DFT results

r2SCAN+SOC run on AuRhZr (I4mm) (remark: doubtful: it includes the strain energy of another functional's geometry) finished: formation energy per atom = -0.74 eV per atom
DFT (PBEsol) run on Sn3Ni6Sc4Ge (Pm) finished: formation energy per atom = -0.66 eV per atom
DFT (PBEsol) run on Nb3SiN (Cmcm) finished: formation energy per atom = -0.96 eV per atom
DFT-LDA run on Sn2Ti6O (P-3m1) (remark: doubtful: it includes the strain energy of another functional's geometry) finished: formation energy per atom = -1.02 eV per atom
HSE06 hybrid DFT run on Li2SiF6 (lithium hexafluorosilicate) (P321) finished: formation energy per atom = -3.28 eV per atom [experimental value: formation enthalpy = -688.1 kcal/mol, or -3.315 eV/atom (298 K)]
HSE06 hybrid DFT run on YScSn (P4/nmm) (remark: doubtful: it includes the strain energy of another functional's geometry) finished: formation energy per atom = -0.79 eV per atom
MACE-MPA-0 (machine-learned potential) run on BiNi2S (Pmma) (remark: doubtful: it includes the strain energy of another functional's geometry) finished: formation energy per atom = -0.23 eV per atom
SevenNet-0 (machine-learned potential) run on ordered AlSb0.375P0.625 (C2) finished: formation energy per atom = -0.36 eV per atom